Simulation summary

Q: What does r2SCAN+rVV10//rev-vdW-DF2 give for SiHOC(CH₃)(CHC(CH₃)(O))(ads) → SiOC(CH₃)(CHC(CH₃)(O))(ads) + H(ads) on Ru(0001) (remark: the same calculation in rev-vdW-DF2 missed its lab check)?
A: The barrier height from the adsorbed reactant to the transition state is 0.16 eV.

Q: What does r2SCAN+rVV10//rev-vdW-DF2 give for the reaction C2H2* → CHC* + H* on Mo(111) (remark: the same calculation in rev-vdW-DF2 missed its lab check)?
A: The barrier height from the adsorbed reactant to the transition state is 0.51 eV and the apparent activation energy relative to the gas-phase reactant is -3.27 eV.